Calculated properties

mBEEF predicts that Ge1 O4 V1 (space group I41md) (remark: doubtful) has an electron effective mass of 2.66 m_e.
vdW-DF predicts that ZrNiGe half-Heusler has an electron effective mass of 0.70 m_e.
MGGAC gives Ag1 Cd1 Li1 S2 Se2 Si1 (space group P1) an electron effective mass of 0.27 m_e.
r2SCAN predicts that Mg1 S4 Se1 Zn4 (space group Imm2) has an electron effective mass of 0.20 m_e.
optPBE-vdW gives WMo2S3Te3 (space group Cm) (remark: doubtful) an electron effective mass of 0.56 m_e.
HSE06 gives SrCaAg2O4 (space group P-1) an electron effective mass of 0.47 m_e.
TPSS gives a 2D sheet of Al3 Ga1 In4 S6 Se2 an electron effective mass of 0.33 m_e.
r2SCAN gives O8 Pb2 Ti3 (space group C2/m) an electron effective mass of 1.43 m_e.
LDA gives Cd4 Mg2 S4 Se1 Te1 (space group Cm) an electron effective mass of 0.11 m_e.
LDA gives Ge2Bi2Se5 (space group P-3m1) an electron effective mass of 0.14 m_e.
PBEsol gives Ga1 In2 P2 Sb1 (space group Imm2) an electron effective mass of 0.03 m_e.
r2SCAN gives Pt1 S3 Se7 Sn4 (space group Cm) (remark: doubtful: differences from other cells or methods may come from unequal k-meshes, smearings or other settings) an electron effective mass of 0.64 m_e.